Calculated properties

1. surface-hydroxylated m-ZrO$_2$($\bar{1}$11) (4.5 OH_br/nm²), surface Zr atom (bonded to 6 O, and to N of the adsorbate; 1.5 Å below the adsorbate-free surface's top heavy atom) beside the adsorbed product of the step O-Zr(NMe2)3* → O-Zr(NMe2)(NMeCH2)* + HNMe2 (earlier: Zr(NMe2)4 binds at O-H and loses NMe2 as HNMe2), coverage 0.75 per nm²: r²SCAN ΔSCF on r²SCAN+rVV10 geometries (remark: its lab check passed, but had no case like this; its calibration, in a metal, may not carry over; the product may have lower forms; less sure for a transition metal in a compound) Zr 3d5/2 core-level binding energy (CLBE, from the surface's pre-adsorption vacuum level, aligned to one measured peak) 186.04 eV